Calculated properties

Crystal; Case; Theory; Remark; Result
unsupported (001) nanosheet comprising 12 cationic layers of t-ZrO2 (P42/nmc); bare slab, Miller indices for a 3.6 × 3.6 × 5.2 Å cell; one-shot HSE06 on r2SCAN+rVV10 orbitals and geometries; "not checked against measurements; the k-mesh can miss a band edge"; electron affinity (from the bulk band edge, mean of both faces) 3.09 eV
polar o-phase (Pca21) HfO2 (010) film with 5 layers of metal ions and vacuum on both sides; uncapped clean surfaces, c-axis polar; one-shot HSE06 on r2SCAN+rVV10 orbitals and geometries; "not checked against measurements; it may have no barrier to the lower form; only metastable; the k-mesh can miss a band edge"; "electron affinity (from the bulk band edge, face with the higher vacuum level) 2.32 eV; electron affinity (from the bulk band edge, face with the lower vacuum level) 2.25 eV"
a free-standing (100) film of 6 cation layers cut from rutile (P42/mnm) TiO2; 2×2 cell, with 1 NH3 taken up on each face per 54 Å² cell; one-shot HSE06 on r2SCAN+rVV10 orbitals and geometries; "not checked against measurements; sensitive to the arrangement of H; one-shot gaps come out too wide in this compound; the k-mesh can miss a band edge"; electron affinity (from the bulk band edge, mean of both faces) 3.34 eV
(100) slab in vacuum with 6 cation layers cleaved from bulk θ-Al2O3 (space group C2/m); indexed with a = 11.8 Å, b = 2.9 Å, c = 5.6 Å, (2×1) slab, each surface with 1 adsorbed NH3 per 33 Å²; r2SCAN+rVV10; "not checked against measurements; the lowest empty level may be a vacuum state; sensitive to the arrangement of H; the k-mesh can miss a band edge"; "electron affinity (mean of both faces) 0.56 eV; theoretical band gap (counting any surface states) 3.88 eV"
polar o-phase (Pca21) Hf0.5Zr0.5O2 (011) film with 6 layers of metal ions and vacuum on both sides; P_s along c, interleaved Hf and Zr atomic layers, nothing adsorbed; HSE06 on r2SCAN+rVV10 geometries; "not checked against measurements; it may have no barrier to the lower form; only metastable; the k-mesh can miss a band edge"; "electron affinity (from the bulk band edge, polarization's positive face) 1.53 eV; electron affinity (from the bulk band edge, polarization's negative face) 2.28 eV"
(10-10)-cut slab of B4 (wurtzite, P63mc) GaN with 6 cationic layers and vacuum on both sides; (2×1) surface cell of 33 Å², 2 HCl adsorbed per side; r2SCAN+rVV10; "not checked against measurements; sensitive to the arrangement of H; the k-mesh can miss a band edge"; electron affinity (from the bulk band edge, mean of both faces) 5.37 eV